Simulation summary

| Formula | Space group | System | Theory | Remark | Result |
|---|---|---|---|---|---|
| rhombohedral chromium(III) chloride | - | Pt_Cr, 1-in-8 replacement | vdW-DF-cx | - | total magnetization of the cell 22 Bohr magnetons; largest atomic spin magnetic moment 2.960 Bohr magnetons |
| orthorhombic silver indium selenide (010) | - | 4.3 Å thick layer | r²SCAN | - | IP 5.79 eV |
| Ga₄In₄Mg (001) | #139 | 4.7 Å thick layer | r²SCAN | doubtful: it includes the strain energy of another functional's geometry | surface formation energy 0.42 J m⁻² |
| InZn₅Zr₆ (001) | #71 | 19.6 Å thick layer | r²SCAN | - | average distance from each atom to its closest neighbor 2.882 angstrom; distance between the top and bottom atomic planes of the slab 18.22 angstrom; shortest interatomic contact 2.826 angstrom |